Task: estimate the r2SCAN on r2SCAN+rVV10 geometries result for a C atom (bonded to O and 2 C; one of 2 alike) of intact adsorbed acetylacetone (enol) on dehydrated a-SiO2 surface carrying free OH groups (1.4 per nm²) alongside strained, exposed Si atoms (coverage = 0.69/nm2) (remark: one small patch, and a learned potential made the glass; the surface is metastable, as it has a lower form; at best metastable, as a reacted form is lower; less sure, as electrons probably drifted into a level that the hole pulls down).
Answer: Bader charge of C (with the core hole, counting its charge) -0.39 e and adsorbate's gain of Bader electrons with the core hole (which overstates the charge transfer) 0.13